Calculated properties

Formula, Space group, System, Theory, Remark, Result
bixbyite Y2O3, -, "Sb replacing Y, Y site in a shell of 6 O, mean radius 2.28 Å, charge states +2 and +1 with net moments of 0 μB and 1 μB respectively", HISS, one charge is never the lowest (negative U), offset ΔQ of the potential energy curve minima for charge states +2 and +1 2.32 amu^½ Å; largest atomic displacement between the +2 and +1 charge states 0.28 Å
the reaction CH3OH* → CH2OH* + H* on Rh(111) precovered with 11.9 F per nm², -, 1.01 nm² cell, r2SCAN+rVV10//rev-vdW-DF2, "not checked against measurements; includes a transfer of charge that depends on the cell, and is probably overstated; the slab's lower magnetic state isn't used", reaction energy for separately adsorbed reactants and products 0.45 eV
"fluorine-modified monoclinic ZrO2(-111) (formerly bare, O substituted by 2 F, 6.8 per nm²)", -, "recoil ejection of ZrF from the surface, Zr at z_top − 2.95 Å (z_top = highest atom), ZrF kicked as one unit along the outward normal with its shared ligands, bonded to the surface via 4 Zr-O, 3 Zr-F and 1 F-Zr, A = 1.33 nm², T = 0 K, 14.21 eV recoil, single trajectory", r2SCAN molecular dynamics, "may be off, as the trajectory didn't conserve energy well", ejection angle from the surface normal as the ZrF2O clears the surface 6 deg; lateral center-of-mass kinetic energy of ZrF2O upon detachment from the surface 0.02 eV; internal (rotational + vibrational) kinetic energy of the ejected ZrF2O as it comes clear 0.62 eV; instantaneous kinetic energy of the substrate atoms as the ZrF2O breaks clear 3.17 eV; maximum slab-atom displacement d_max as the ZrF2O clears the surface 2.48 Å
Si adatom on Pd(100), -, -, transition-state theory on PBEsol, "the same calculation in r2SCAN+rVV10 missed its lab check on barriers; the prefactor is assumed, and may be tenfold off", adatom-surface atom exchange rate per path at 25 °C 1400 s⁻¹; adatom-surface atom exchange rate per path at 100 °C 130000 s⁻¹; adatom-surface atom exchange rate per path at 250 °C 2.2e+07 s⁻¹; adatom-surface atom exchange rate per path at 400 °C 3.9e+08 s⁻¹
crystalline ZnTe (F-43m) containing 6.25 As_Te impurities per hundred Te sites (1.1×10²¹ cm⁻³), -, "periodic doping, neutral charge state, lattice vectors held at pristine r2SCAN+rVV10 values, SOC off", r²SCAN, not checked against measurements, rigid-band EV − EF of the undoped host at the same hole density 0.252 eV; Fermi-level DOS of the undoped crystal in the rigid-band approximation (RBA) at the same hole density p 7e+21 per eV per cm³
"gadolinium-doped ZrO2, antipolar orthorhombic phase (Pbca), 12.5% of cation sites doped, 3.12% of oxygen sites vacant as compensation", -, "in-plane lattice fixed to the polar phase's (001) plane at 0% biaxial strain, most stable orientation of this phase, one Zr28Gd4O62 special quasirandom structure", r²SCAN, not checked against measurements; a more distorted form of the stress-free polar phase is lower, total energy relative to the ferroelectric orthorhombic (Pca2_1) film -11.4 meV per formula unit
AlI3 adsorbed on Al/Co-terminated CoAl(110) precovered with 3.3 CH2CHCH2 per nm², -, 0.91 nm² cell, rev-vdW-DF2, this method missed its lab check on clean surfaces; an adsorbate has partly split; it may split as it lands; a ligand has nearly left the adsorbed molecule, ΔΔE_ads vs. clean surface (positive = weaker binding) 1.53 eV
"2D HfOCl2 (monolayer, NbOI2 prototype)", -, "high-symmetry nonpolar form, at the FE lattice parameters", DFT-LDA, not checked against measurements; it has no polar well, ΔE relative to the polar phase 0.0 meV per 8-atom cell
CuAl2, I4/mcm, "random substitution of aluminum by molybdenum, 6.2 defects per 100 lattice sites, i.e. 9% of the Al sublattice", GGA-PBEsol, -, N(EF) 0.38 states/(eV atom)
diamond-cubic Ge, -, "Fe substitutional, at the measured lattice, charge -2, spin 2, about D2d symmetry, nucleus: Ge with 4 Ge at 2.44 to 2.45 Å, 6.18 Å from the atom with the most spin, mean of 8 alike", DD-PBE0 on HSE06 geometries, -, Voronoi atomic spin population ρ 0.015 electrons
the gas-phase protolysis WO2Cl2 + CH3CH(CH3)OH → WO2(CH3CH(CH3)O)Cl + HCl, -, -, transition-state theory with Eckart tunneling on PW6B95-D3(BJ)//ωB97X-D3(BJ), the same calculation in ωB97M-V missed its lab check on rates, log10 k_HPL at 100 °C (k in cm³/molecule/s) -17.5; log10 k_HPL at 200 °C (k in cm³/molecule/s) -17.1; log10 k_HPL at 300 °C (k in cm³/molecule/s) -16.9; log10 k_HPL at 400 °C (k in cm³/molecule/s) -16.6
HfF4(-111), -, "reaction Hf* + 4 F* + HCl(g) → Hf vacancy + HfF3Cl(g) + HF(g) at a top Hf atom (originally bonded to 6 F), 1.78 nm² cell", ωB97M-V//r2SCAN+rVV10, r2SCAN+rVV10 missed its lab check on which materials etch, overall reaction energy per atom removed 3.13 eV
cobalt substituted on a Ti site at the CSL interface between C54-type TiSi2(001) and bilayer graphene, -, "0.59 nm² of interface per solute atom, supercell of 1:4 surface unit cells, rotated 0.1°, graphene strain -2.8% and -3.4%, cell setting with a shortest and c longest", rev-vdW-DF2, "the same calculation in r2SCAN missed its lab check; an idealized interface, with no sites tried inside the graphene; the fracture surfaces are metastable", "change in ideal work of separation per segregant atom, Rice-Wang thermodynamic model, segregant on the TiSi2 fracture surface (negative if embrittling) -0.33 eV"
protonolysis reaction Ga(C2H5)2F(g) + HF(g) → Ga(C2H5)F2(g) + C2H6(g), -, -, transition-state theory with Eckart tunneling on CCSD(T)//ωB97X-D3(BJ), "the same calculation in ωB97M-V missed its lab check on rates; its basis overbinds saddles with such heavy atoms, so the barrier is probably too low", log10 k_HPL at 100 °C (k in cm³/molecule/s) -17.9; log10 k_HPL at 200 °C (k in cm³/molecule/s) -16.9; log10 k_HPL at 300 °C (k in cm³/molecule/s) -16.2; log10 k_HPL at 400 °C (k in cm³/molecule/s) -15.7
amorphous Ga2O3, -, "O atom (neighbours Ga at 1.84 Å (which has 4 O), Ga at 1.87 Å (4 O), Ga at 1.94 Å (4 O)), melt-quench model no. 7, without defects, 1 eV smearing, energy calibration from the experimental ZnO peak position", r2SCAN with half a core hole, not checked against measurements; a learned potential made the glass, maximum cross section σ_max of the sole O K-edge absorption peak 1.29 Mb
a 6-atom Pd cluster on α-cristobalite SiO2(101) with 2.4 OSiMe3 and 2.4 OH per nm², -, -, r2SCAN+rVV10, "this method missed its lab check; reactions weren't searched for, so a lower one may exist", energy of the surface-bond-breaking configuration relative to the lowest-energy intact configuration 0.05 eV
a-InGaZnO (In:Ga:Zn = 4:1:1), -, "O atom (bonded to 3 In; 3.67 Å from the defect) at interstitial H (charge -1; as H on metal; nearest metals Ga at 1.6 Å, In at 2.0 Å, In at 3.1 Å, In at 3.3 Å and In at 3.4 Å)", LAK on r2SCAN geometries, such values missed their lab check; a learned potential made the glass; usually not the lowest form at this charge; includes a lasting rearrangement of the glass, nuclear quadrupole coupling constant C_Q of ¹⁷O 4.75 MHz
the aqueous cleavage of the Ge-Si bond of GeH2(SiH3)-SiH3 (a cluster model of SiGe) by HF2⁻, -, "6 further explicit waters, etchant at 1 mol/L, direct path with no adduct", ωB97M-V/SMD//B3LYP-D4, this method missed its lab check; ωB97M-V's barriers for Ge and SiGe are far above those from measured etch rates, gas-phase electronic contribution to the activation free energy at 25 °C 116.8 kJ mol⁻¹; continuum solvation contribution to the Gibbs energy of activation at 25 °C 8.0 kJ mol⁻¹; zero-point correction to the Gibbs free energy barrier at 25 °C -9.1 kJ mol⁻¹; thermal contribution to the activation enthalpy (excluding zero-point energy) at 25 °C 5.8 kJ mol⁻¹; −TΔS‡ at 25 °C 40.1 kJ mol⁻¹
CO2 dissociation to CO + O on Ru(10-15) with 8.9 preadsorbed CO per nm², -, in-plane cell area 1.35 nm², optB88-vdW//rev-vdW-DF2, "the same calculation in rev-vdW-DF2 missed its lab check on clean surfaces' barriers; the layer rearranges into a higher form than its reference, and a lower one may exist; the search may have missed a lower arrangement of the layer; any barrier to entering the layer is left out", saddle-point energy with respect to the gaseous reactant 0.35 eV
monoclinic HfO2, P21/c, "S on O's site next to S on O's site, charge +1, spin 1/2, on the O site with 3 Hf at a mean 2.08 Å and the O site with 3 Hf at a mean 2.08 Å, about C1 symmetry, nucleus: S with 3 Hf at 2.42 to 2.60 Å, 1 S at 2.54 Å and 4 O at 2.60 to 2.78 Å, part of the defect and with the most spin", HSE, this charge is never the stable one; the isotropic part lacks core polarization, A_iso(³³S) 24.4 MHz; ³³S axial hyperfine coupling constant b (where A∥ = a + 2b) 54.0 MHz
luzonite Ga0.75Al0.25As, -, "Cl interstitial defect, alloy with ordered site occupancies", HSE, a lower state may be missing; this method missed its lab check, highest stable charge q 1 e; minimum stable charge state -1 e
H2 adsorbed on Al-terminated RuAl(100) precovered with 5.6 I per nm², -, 1.07 nm² cell, optB88-vdW//rev-vdW-DF2, "the same calculation in rev-vdW-DF2 missed its lab check on clean surfaces; a stray imaginary mode, so a lower structure may lie near", chemisorption or physisorption energy (negative if bound) -0.09 eV; ΔΔE_ads vs. clean surface (positive = weaker binding) -0.03 eV
gaseous BH2Ph, -, name: phenylborane, binary-encounter-Bethe (BEB) theory on G0W0 levels//ωB97X-D3(BJ), not checked against measurements, Maxwellian EII rate coefficient at kT_e = 2 eV 4.7e-16 m³/s; Maxwellian EII rate coefficient at kT_e = 3 eV 3.7e-15 m³/s; Maxwellian EII rate coefficient at kT_e = 5 eV 2.3e-14 m³/s; Maxwellian EII rate coefficient at kT_e = 10 eV 1.2e-13 m³/s
Ni(iPr-amd)2(ads) → Ni(CH3CH(CH3)NC(CH3)NC(CH3)CH3)(iPr-amd)(ads) + H(ads) on C2H5-precovered (4.9 per nm²) Al/Ni-terminated NiAl(110), -, "1.64 nm² cell, iPr-amd: N,N'-diisopropylacetamidinate", optB88-vdW//rev-vdW-DF2, "the same calculation in rev-vdW-DF2 missed its lab check on clean surfaces' barriers; the barrier may be too high, as the path starts above the reactants' lowest state; the clean surface was searched harder than the layer; it binds differently on the clean surface", "coverage-induced shift of the transition-state energy from its clean-surface value, both relative to the gas phase 1.48 eV"